DFT results

## In2O, sheet, two layers, parallel, In over O
rev-vdW-DF2 results
remark: doubtful
binding energy of the two layers: 0.342 J/m²

## Sr2InSi (Amm2, orthorhombic)
revTPSS results
volume: 31.7 Å³/atom

## NbVRu4Zn2 (P4/mmm, tetragonal), 1 + 1 superlattice
r2SCAN results
density of states within about 0.4 eV of the Fermi level: 0.593 states/eV per atom

## MgCu2SnTe4 (P-42m)
r2SCAN results
formation energy: -0.38 eV/atom

## ordered AgCdIn0.5Ga0.5 (Pm, monoclinic)
HSE06 results
remark: doubtful: it relaxed to a cell whose proportions differ from the given one's by over 8%
formation energy: 0.00 eV/atom

## AgCuCoSn (Pmmm, orthorhombic)
LDA results
density of states within about 0.4 eV of the Fermi level: 0.727 states/eV per atom

## ordered KAl0.5In0.5Sb (Cm, monoclinic), 3 + 3 superlattice
r2SCAN results
formation energy: -0.46 eV/atom

## ordered CaHf0.5Ti0.5Sb2 (P2_1/m, monoclinic), 2 + 2 superlattice
HSE06 results
computed band gap: 0.00 eV

## VIr3 (Pm-3m, cubic)
AM05 results
remark: doubtful: it includes the strain energy of another functional's geometry
formation energy: -0.49 eV/atom

## Sc2Se3, sheet, two layers, parallel, Se over Se
LDA results
ionization potential: 6.45 eV

## Ti3NbCu2 (P4/mmm, tetragonal)
HSE06 results
density of states within about 0.4 eV of the Fermi level: 1.013 states/eV per atom

## ScTiCuAl3 (P-6m2, hexagonal), 2 + 2 superlattice
PBEsol results
volume: 16.2 Å³/atom

## CaIrPtSiGe (P2_1/m, monoclinic), 2 + 2 superlattice
HSE06 results
computed band gap: 0.00 eV

## L12 VCo3
LDA results
density of states within about 0.4 eV of the Fermi level: 1.034 states/eV per atom

## InVO4-III
r2SCAN results
hole mass (harmonic mean over directions): 1.423 m_e

## HfBi2 (P4/nmm)
PET-MAD-S 1.6 (machine-learned potential) results
volume: 27.1 Å³/atom